silicon (110) passivated with hydrogen except at the sites involved, reaction Si2Cl6(g) → Si2Cl5* + Cl* (dissociative adsorption) at two bonded surface atoms (bare Si and bare Si), computational cell spanning 1.25 nm^2
functional: r2SCAN+rVV10
Si-Si distance at the transition state (a bond that the reaction forms): 3.32 Å
saddle-point distance R(Cl···Si) of the bond formed in the reaction: 2.40 Å
TS bond length of the scissile Si-Cl bond: 2.20 Å